GaIn4P5 (I-4, No. 82), -3% uniaxial strain along [100]
functional: HSE06
theoretical energy band gap: 1.50 eV
measured: unstrained Ga0.2In0.8P (alloy, F-43m): band gap = 1.54 eV (single crystal, 300 K, direct, absorption)

Si4C3Ge (I-42m), +1% uniaxial strain along [110]
functional: MN12-SX
theoretical energy band gap: 0.93 eV

Zr3AuZn2 (P4/mmm)
functional: HISS
theoretical energy band gap: 0.00 eV

SrCrF6 (R-3m)
functional: PBEsol
theoretical energy band gap: 0.00 eV

CuHfSc4 (P4/mmm, No. 123)
functional: rev-vdW-DF2
theoretical energy band gap: 0.00 eV

BiCu2LaO2Se2 (P4mm, No. 99), +1.5% biaxial strain in the (100) plane, other dimensions held
functional: LC-ωPBE
theoretical energy band gap: 5.23 eV

GaSeI (P21/m)
functional: HSE06+D3
theoretical energy band gap: 1.75 eV

orthorhombic germanium monoselenide, -0.5% uniaxial strain along [010]
functional: LDA
theoretical energy band gap: 0.74 eV
measured: unstrained GeSe (orthorhombic, Pnma): band gap = 1.16 eV